DFT results

crystal & symmetry & case & functional & remark & result \\
\hline
Ge(100)-(2×1), with one SH and one H on each dimer, and every SH on the same side of the row & - & reaction S-H* + AlMe3 → S-AlMe2* + CH4 (first ligand exchange), 1.28 nm² cell & r²SCAN+rVV10 & - & d(Al-S) of the new bond, product 2.27 Å \\
ZrSiO4 (zirconium orthosilicate) & I41/amd & complex formed by substitutional aluminum on the silicon site and substitutional phosphorus on the silicon site, charge 0, Cs symmetry, local vibrational mode: the only one & r2SCAN & may lie within the host's longitudinal optical band & proportion of the vibrational mode's kinetic energy localised on the phosphorus of the defect 0.30; highest single-atom kinetic energy fraction of the mode among 4 O neighbors at 1.54 Å from the defect P atom 0.12; KE(O)/KE(mode) for O at 1.54 Å from defect P (2nd highest ratio of 4 such atoms) 0.12; KE(O)/KE(mode) for O at 1.54 Å from defect P (3rd highest ratio of 4 such atoms) 0.11; fraction of the mode's kinetic energy on one O atom 1.54 Å from the defect P (4th largest among 4 such O atoms) 0.09; angle between the c axis and the displacement of the defect P atom 1 degrees \\